First-principles data

Formula; Symmetry; System; Functional; Remark; Result
BeCN2; I-4m2; +4.5% biaxial strain in the (001) plane; DFT-r2SCAN; -; average volume per atom 10.2 A^3/atom
CoNiAgIr; Pmm2; -; MS-PBEl; -; "D(E) averaged from about 0.2 eV below to about 0.2 eV above EF 0.885 states/eV per atom; average Fermi velocity 3.139 10⁵ m/s; spin polarisation in the vicinity of the Fermi level -38.17 %; max. atomic spin moment ms 2.064 μ_B"
Cd2Al2Se3Te2; P-3m1, #164; -; r2SCAN+D3(BJ); without LO-TO splitting; highest Γ-point phonon frequency 462 cm⁻¹
Pd3Hg; I4/mmm, #139; -; DFT (LDA); -; "D(E) averaged from about 0.2 eV below to about 0.2 eV above EF 0.844 states/eV per atom; average Fermi velocity 3.271 10⁵ m/s"
LiScAuAl; F-43m, #216; -; HSE12s; -; K0 98 GPa
Rb2AgCuTe2; P-6m2, #187; with the lattice vectors of K2AgCuTe2; PBE0; -; computed E_gap 2.18 eV
Ca2RuGaN; P4/mmm, #123; -; DFT-r2SCAN; -; "density ρ 4.718 g/cm3; mean nearest-neighbor separation 2.375 Å; a 4.955 Å; unit-cell edge length c 3.798 Å; ⟨d⟩ from the Ru site to its 2 NNs 1.899 Å"
MoVTe4; P-6m2; -; GW (G0W0@r2SCAN); doubtful; computed E_gap 0.22 eV
NiAs-type MgTe; P63/mmc; -; r2SCAN+rVV10; -; relative energy E_rel (reference: R3m structure) 28.11 meV/atom
Zn2STe; P3m1; +1% uniaxial strain along [11-20]; MACE-MPA-0 (machine-learned potential); -; lowest q = 0 optical phonon frequency ν_opt (minus sign if imaginary) 30.03 cm⁻¹
In5Ga2Sb3As4; R3m, #160; -; OFR2; doubtful: it includes the strain energy of another functional's geometry; E_f -0.23 eV/atom
LiLu2RuO6; P21/c, #14; -; BLYP; doubtful: it includes the strain energy of another functional's geometry; E_f -2.54 eV/atom
TiPt2S6; C2/m, #12; -; r2SCAN+D3(BJ); doubtful; electron effective mass 0.52 m_e
HfSnS4; Cmmm, #65; -; DFT-HSE06; doubtful; computed E_gap 0.30 eV
K2AlInTe4; I-42m; -; SevenNet-0 (machine-learned potential); -; "arithmetic mean of the Voigt and Reuss shear moduli 6.54 GPa; Hill-averaged Young's modulus 16.90 GPa; elastic stiffness coefficient c11 20.53 GPa; elastic stiffness coefficient c12 8.54 GPa; elastic stiffness coefficient c13 6.83 GPa; elastic stiffness coefficient c33 41.65 GPa"
Al3BAs4; Pmm2; -; rMGGAC; -; computed smallest valence-to-conduction band gap at the same k-point 1.610 eV